DFT results

formula, space group, case, functional, result
NbRu2Al, Fm-3m, -, LDA, mean density of states in a window of roughly ±0.2 eV centred on E_F 0.083 states/eV per atom
MnNi₆Al, "P4/mmm, no. 123", cell parameters taken from MnNi₆In, r2SCAN, mean density of states in a window of roughly ±0.2 eV centred on E_F 0.555 states/eV per atom; DOS spin polarization near E_F -27.41 %; maximum local spin moment 3.758 Bohr magnetons
TaPt, "Pmma, no. 51", -, BEEF-vdW, mean density of states in a window of roughly ±0.2 eV centred on E_F 0.862 states/eV per atom; ⟨v_F⟩ 3.749 10⁵ m/s; isotropic shear modulus μ (Hill approximation) 100.3 GPa; Young's modulus (Voigt–Reuss–Hill average) 263.6 GPa; Poisson's ratio from the Hill-averaged bulk and shear moduli 0.314; v_L (polycrystal) 4.439 km/s
Rh₈Cu, "I4/mmm, no. 139", applied [001]–[100] shear of +1.5%, GAM, mean density of states in a window of roughly ±0.2 eV centred on E_F 1.866 states/eV per atom
Nb₈Re, "I4/mmm, no. 139", 12 GPa, optB88-vdW, mean density of states in a window of roughly ±0.2 eV centred on E_F 1.034 states/eV per atom
BaZnHgGa₂, "Imm2, no. 44", -, PBEsol, mean density of states in a window of roughly ±0.2 eV centred on E_F 0.414 states/eV per atom; isotropic shear modulus μ (Hill approximation) 28.36 GPa; Young's modulus (Voigt–Reuss–Hill average) 72.18 GPa; Poisson's ratio from the Hill-averaged bulk and shear moduli 0.273; v_L (polycrystal) 3.387 km/s; polycrystalline transverse sound velocity 1.894 km/s
HfNbPtS₆, "P3m1, no. 156", -, HSE06+D3(BJ), mean density of states in a window of roughly ±0.2 eV centred on E_F 0.184 states/eV per atom
Na₃Ga, "P4/mmm, no. 123", -, r2SCAN, mean density of states in a window of roughly ±0.2 eV centred on E_F 0.479 states/eV per atom; ⟨v_F⟩ 7.178 10⁵ m/s
IrCo₅, "P6̄2m, no. 189", -, r2SCAN, mean density of states in a window of roughly ±0.2 eV centred on E_F 0.751 states/eV per atom; DOS spin polarization near E_F -65.19 %; isotropic shear modulus μ (Hill approximation) 100.0 GPa; Young's modulus (Voigt–Reuss–Hill average) 263.8 GPa; C11 374.7 GPa; C12 210.9 GPa
V₄AuAlGe₂, "P6̄m2, no. 187", -, LDA, mean density of states in a window of roughly ±0.2 eV centred on E_F 1.004 states/eV per atom
ThBi, "R3̄m, no. 166", +1% strain applied along the [0001] axis, LDA, mean density of states in a window of roughly ±0.2 eV centred on E_F 1.038 states/eV per atom; ⟨v_F⟩ 5.621 10⁵ m/s
Hf₄Ru₂NiGa, "R3̄m, no. 166", -, vdW-DF3-opt2, mean density of states in a window of roughly ±0.2 eV centred on E_F 0.695 states/eV per atom
NbWO₄, "Cmmm, no. 65", -, HSE06, mean density of states in a window of roughly ±0.2 eV centred on E_F 0.282 states/eV per atom
Cr2NiB2, Immm, -, HSE06, mean density of states in a window of roughly ±0.2 eV centred on E_F 0.304 states/eV per atom
β-NiZn, "Pm3̄m, no. 221", -, PBEsol, mean density of states in a window of roughly ±0.2 eV centred on E_F 0.583 states/eV per atom; ⟨v_F⟩ 4.746 10⁵ m/s
TaMo, "Fd3̄m, no. 227", -, r2SCAN, mean density of states in a window of roughly ±0.2 eV centred on E_F 0.708 states/eV per atom; isotropic shear modulus μ (Hill approximation) 59.91 GPa; Young's modulus (Voigt–Reuss–Hill average) 165.8 GPa; C11 363.0 GPa; C12 174.5 GPa; C44 43.88 GPa